gas-phase reaction Pb(OiPr)4 → Pb(OH)(OiPr)3 + propene by ωB97M(2)//ωB97M-V (remark: not checked against measurements) → ΔH‡ (298 K), one step 242.0 kJ/mol
gas-phase reaction CH3CH2OH + SiCl(OSiH3)3 → HCl + Si(OSiH3)3(OCH2CH3), second reactant: a molecular model of a chloride; surface modeled: silica by PW6B95-D3(BJ)//ωB97X-D3(BJ) (remark: not checked against measurements) → enthalpy barrier at 298 K with respect to the free reactants on the singlet potential energy surface 37.8 kJ/mol
gas-phase reaction CH3C(O)OH + Si(OCH3)(OSiH3)3 → CH3OH + Si(OSiH3)3(OC(O)(CH3)), second reactant: a molecular model of a methoxy group; surface modeled: silica by PW6B95-D3(BJ)//ωB97X-D3(BJ) (remark: not checked against measurements) → enthalpy barrier at 298 K with respect to the free reactants on the singlet potential energy surface 18.7 kJ/mol
gas-phase reaction Ni(dmap)2 + H2 → NiH(dmap) + Hdmap, dmap: 1-dimethylamino-2-propoxo by CCSD(T)//PBE0-D3(BJ) (remark: not checked against measurements; the saddle lies below the separated products; a ground state's spin is unsure; the products need a change of spin; oxidative addition wasn't searched) → ΔH^‡ at 298 K for one step, referenced to isolated reactants 165.3 kJ/mol
the gas-phase reaction ZrCp2(OiPr)2 → ZrCp2H(OiPr) + Me2CO by PBE0-D3(BJ) (remark: not checked against measurements) → ΔH‡ (298 K), one step 196.6 kJ/mol, entropy change from reactants to transition state at 298 K and 1 bar, one step -10 J/(mol K)
gas-phase reaction Al(CH3CH(CH2)CH3)2F → AlH(CH3CH(CH2)CH3)F + CH3C(CH2)CH3 by PBE0-D3(BJ) (remark: the same calculation in ωB97M-V missed its lab check on main-group barriers; the saddle lies below the separated products) → enthalpy of activation at 298 K for a single step 109.6 kJ/mol, Eyring activation entropy at 298 K and 1 bar (single step) -14 J/(mol K)
gas-phase reaction Ge(NEt2)4 → GeH(NEt2)3 + EtN=CHMe by r²SCAN-D4//PBE0-D3(BJ) (remark: not checked against measurements) → ΔH‡ (298 K), one step 265.2 kJ/mol
gas-phase reaction SiH3(NiPr2) + HF → SiH3F + HNiPr2 by PBE0-D3(BJ) (remark: not checked against measurements; the barrier from the reactants' complex may be much higher) → ΔH^‡ at 298 K for one step, referenced to isolated reactants 3.5 kJ/mol, entropy of the transition state relative to the separated reactants at 298 K and 1 bar, single step -163 J/(mol K)